PBE predicts that BaSrHfZrO6 (F-43m) (remark: doubtful) has a harmonic average of the effective mass of holes over crystal directions of 1.271 m_e.
r2SCAN predicts that GeSi7 (Amm2) (in the SnSi7 lattice) has a theoretical bandgap energy of 0.78 eV.
MACE-MPA-0 (machine-learned potential) gives SnSi3S8 (Pmmm) a lowest Γ-point phonon frequency excluding acoustic modes (imaginary reported as negative) of -264.7 cm⁻¹.
PBEsol gives In2Ga2AlAs5 (Imm2) a theoretical bandgap energy of 0.19 eV.